Simulation summary

r²SCAN+rVV10 run on Th₂COTe (I4̄m2, tetragonal) finished: D_calc = 9.30 g cm⁻³, formation energy ΔEcp relative to the most competing phases = -34 meV/atom, crystal binding energy relative to isolated atoms = 7.20 eV/atom
r²SCAN+U run on Na₃Os₃Mo₅O₂₄ (R3, rhombohedral) finished: D_calc = 5.79 g cm⁻³, formation energy ΔEcp relative to the most competing phases = 43 meV/atom, electronic density of states at the Fermi level N(EF) = 0.17 per eV per atom
r2SCAN run on SrSc₃As₃ (P2₁/m, monoclinic) finished: D_calc = 4.31 g cm⁻³, formation energy ΔEcp relative to the most competing phases = 120 meV/atom, crystal binding energy relative to isolated atoms = 4.51 eV/atom, electronic density of states at the Fermi level N(EF) = 0.48 per eV per atom
r²SCAN+rVV10 run on ScInHfS₅ (P6₃mc, hexagonal) finished: D_calc = 4.47 g cm⁻³, formation energy ΔEcp relative to the most competing phases = 103 meV/atom, crystal binding energy relative to isolated atoms = 5.12 eV/atom